Computed values

- La3Si2O7Cl3 (P21): r2SCAN + SOC r²SCAN bandgap including SOC 4.76 eV
- Ag1 Nb1 Zn2 (#123): r2SCAN distance between the nearest silver and zinc atoms 2.76 Å, distance between the nearest niobium and zinc atoms 2.82 Å
- Cr4 Ga2 O9 (#165): r2SCAN+U distance between the nearest gallium and oxygen atoms 1.94 Å, distance between the nearest chromium and oxygen atoms 1.96 Å
- Bi2MgSe4 (Fd-3m): r2SCAN+rVV10 enthalpy of formation -0.68 eV per atom
- Ba2HIO6 (Cm): r2SCAN energy above the ground-state hull 1 meV atom⁻¹, E_coh 4.23 eV per atom, ρ 5.61 g/cm³, E_form (SOC) -1.751 eV per atom
- In1 Sb1 Ti6 (#38): r2SCAN size of the Sb NMR quadrupolar coupling C_Q 37.5 MHz, highest ν_NQR(Sb) 10.4 MHz
- C₃H₃KO₃ (#14): r2SCAN+rVV10 electron occupation of the 3p subshell per potassium atom 6.0, DOS-weighted average of E − E_VBM over occupied K 3p states -11.37 eV, electron occupation of the 1s subshell per hydrogen atom 0.6, DOS-weighted average of E − E_VBM over occupied H 1s states -5.05 eV, electron occupation of the 2p subshell per carbon atom 2.4, DOS-weighted average of E − E_VBM over occupied C 2p states -5.46 eV
- Zn2MnTa2O8 (C2/c): r2SCAN+U largest magnetic moment from the spin density integrated over an atomic sphere 4.24 μ_B